r²SCAN+rVV10 predicts that a Cl atom (in Cl4W; bonded to W) of the adsorbed product of the step WCl5 → WCl4* + Cl* on adsorbate-free Ir (111) facet (surface concentration Γ = 0.98 nm⁻²) (remark: the product may have lower forms) has a bond length Cl-W of 2.28 Å and a height above the adsorbate-free surface's top heavy atom of 3.9 Å.